Computed values

Gd3Al5O12 in Ia-3d, on the lattice of Gd3Ga5O12 | PET-OMat-S (machine-learned potential) | shear modulus (Hill average): 83.48 GPa | Young's modulus (Hill average): 202.7 GPa | elastic constant C11: 218.5 GPa | elastic constant C12: 67.79 GPa | elastic constant C44: 89.37 GPa | Poisson's ratio (Hill average): 0.214
HgCdOTe in P4̄, tetragonal, +1.5% biaxial strain in the (001) plane | PBEsol | volume: 24.1 Å³ per atom